Computed values

compound & case & functional & remark & solute-induced increase in specific grain boundary resistance [fΩ m²] & AR [fΩ m²] & average electron reflection coefficient [%] & Landauer G/A [×10¹⁵ S/m²] \\
\hline
Sc-decorated Σ5 (310)[001] symmetric tilt GB in face-centred cubic Cu & substituting for Cu, 4.95 solute atoms per nm² & LAK + Landauer transport & the same calculation in r2SCAN missed its lab check on pure metals' clean boundaries; may not be converged & 0.176 & 0.333 & 27.6 & 0.8277 \\
CsCl-type RuAl Σ3 (112)[1$\bar{1}$0] symmetric tilt boundary with Ag replacing Al & 2.29 solute atoms per nm² & PBEsol + Landauer transport & the same calculation in r2SCAN missed its lab check on pure metals' clean boundaries; a lower, rearranged form isn't counted; may not be converged & 0.195 & 0.817 & 52.8 & 0.6459 \\
N at the Σ9 (221)[1-10] symmetric tilt grain boundary in bcc Mo & interstitial, 1.12 solute atoms per nm² & r2SCAN + Landauer transport & this method missed its lab check on pure metals' clean boundaries; may not be converged & 0.025 & 0.918 & 52.3 & 0.5702 \\
C at the Σ7 (21-30)[0001] symmetric tilt grain boundary in hcp Ru & interstitial, 1.64 solute atoms per nm² & r2SCAN + Landauer transport & this method missed its lab check on pure metals' clean boundaries; may not be converged & 0.068 & 0.644 & 48.6 & 0.7545 \\
sulfur at a Σ3 (112)[1$\bar{1}$0] symmetrical tilt grain boundary in face-centered cubic rhodium & interstitial, 5.65 solute atoms per nm² & LAK + Landauer transport & the same calculation in r2SCAN missed its lab check on pure metals' clean boundaries; the solute changed the boundary's structure; the functionals differ widely on the added resistance; may not be converged & 0.158 & 0.505 & 54.1 & 1.071 \\
Cl_Ni defect at the Σ9 (221)[1$\bar{1}$0] symmetric tilt GB in CsCl-type NiAl & 4.06 solute atoms per nm² & LAK + Landauer transport & the same calculation in r2SCAN missed its lab check on pure metals' clean boundaries; a lower structure may exist; the solute changed the boundary's structure; may not be converged & 1.19 & 2.36 & 71.5 & 0.3021 \\